Simulation summary

Crystal; Space group; System; Method; Result
Lu₁₀CuAu; No. 139; -1.2% uniaxial strain along [001]; PBEsol; min. optical phonon freq. at Γ (imag. as negative) 45.53 cm^-1
ordered Cd₀.₈Hg₀.₂Te; No. 160; -; PBEsol; "min. optical phonon freq. at Γ (imag. as negative) 18.16 cm^-1; mean κ_lat (T = 300 K) 2.415 W/m·K; κ_lat ⊥ c at 300 K 2.619 W/m·K; average lattice thermal conductivity of the isotopically pure crystal at 300 K 2.439 W/m·K"
InSnSb; No. 186; +1.2% uniaxial strain along [0001]; r2SCAN; min. optical phonon freq. at Γ (imag. as negative) 45.07 cm^-1
Pt₂CuAl; No. 123; -; r2SCAN; min. optical phonon freq. at Γ (imag. as negative) 96.59 cm^-1